Simulation summary

As$_3$Ta$_5$W (space group No. 58) was studied in r2SCAN, where its ΔH$_f$ equals -0.35 eV/atom. AlGe$_2$Ni (space group No. 164) was studied in r2SCAN, where its ΔH$_f$ equals -0.31 eV/atom.